| Crystal | Space group | Functional | Remark | Mixing energy relative to Cs$_2$AgAuCl$_6$ and Cs$_2$AgAuBr$_6$ in the I4/mmm structure [meV atom⁻¹] |
|---|---|---|---|---|
| AuAgCs$_2$Br$_5$Cl | Fmm2 | LDA | doubtful: it includes the strain energy of another functional's geometry | 3.74 |
| Cs2AgAuBr3Cl3 | Fmm2 | optB88-vdW | - | 6.812 |